DFT results

NbO4W (space group Cmmm), biaxial ε∥ = +0.8%, (001) plane
functional: GGA-PBE
remark: doubtful: the average over energy may be far from the value at the Fermi level itself, and can even change the other way
electronic DOS in a window of about ±0.2 eV centered on the Fermi energy: 0.505 states/eV per atom

B2 IrLu
functional: WC
remark: doubtful
electronic DOS in a window of about ±0.2 eV centered on the Fermi energy: 0.204 states/eV per atom
average Fermi velocity: 2.283 10⁵ m/s

BaGe4 (space group I4/mmm)
functional: GGA-PBEsol
electronic DOS in a window of about ±0.2 eV centered on the Fermi energy: 0.406 states/eV per atom
temperature of fusion (T_fus): 864.0 K

La2FeAlO6 (space group P4/mmm)
functional: WC
electronic DOS in a window of about ±0.2 eV centered on the Fermi energy: 0.261 states/eV per atom
spin polarization near EF: -57.70 %

HfZr3WC5 (space group R3m), -1.5% uniaxial strain along [11-20]
functional: vdW-DF-cx
electronic DOS in a window of about ±0.2 eV centered on the Fermi energy: 0.231 states/eV per atom

C2CuN2S2 (space group P-1), biaxial ε∥ = +2%, (010) plane
functional: vdW-DF-cx
electronic DOS in a window of about ±0.2 eV centered on the Fermi energy: 0.290 states/eV per atom
ΔE vs. the undeformed cell: 0.831 meV atom⁻¹
average in-plane stress (tensile positive): 0.447 GPa

AlGeLa (space group I41md)
functional: MS2
remark: doubtful
electronic DOS in a window of about ±0.2 eV centered on the Fermi energy: 0.187 states/eV per atom

TaN (space group P63mc)
functional: GGA-PBEsol
electronic DOS in a window of about ±0.2 eV centered on the Fermi energy: 0.212 states/eV per atom

CrN2Ti (space group R-3m), at 6 GPa
functional: r²SCAN+rVV10
remark: doubtful
electronic DOS in a window of about ±0.2 eV centered on the Fermi energy: 0.246 states/eV per atom
average Fermi velocity: 5.044 10⁵ m/s
spin polarization near EF: -75.37 %
maximum local spin moment: 2.539 μB

CMo2NTi2 (space group I-4m2)
functional: r²SCAN
electronic DOS in a window of about ±0.2 eV centered on the Fermi energy: 0.801 states/eV per atom

Au5Sr (space group P6/mmm)
functional: SCAN
remark: doubtful
electronic DOS in a window of about ±0.2 eV centered on the Fermi energy: 0.380 states/eV per atom

MoS2TaTe2 (space group P3m1)
functional: PBE+D3(BJ)
electronic DOS in a window of about ±0.2 eV centered on the Fermi energy: 0.612 states/eV per atom